Computed values

Pt8NiAu (P4/m) by MS-B86bl (remark: doubtful: it includes the strain energy of another functional's geometry) -> formation enthalpy 0.00 eV per atom
Cd3MgS3Te (P3m1, #156) by SCAN+rVV10 (remark: doubtful: it includes the strain energy of another functional's geometry) -> formation enthalpy -0.88 eV per atom
Cs2Ba2AsSb (P4mm, #99) by PET-OMAD-S (machine-learned potential) -> compression modulus 13 GPa
Ta2Nb3VC6 (P3m1, #156) by MACE-MPA-0 (machine-learned potential) -> compression modulus 333 GPa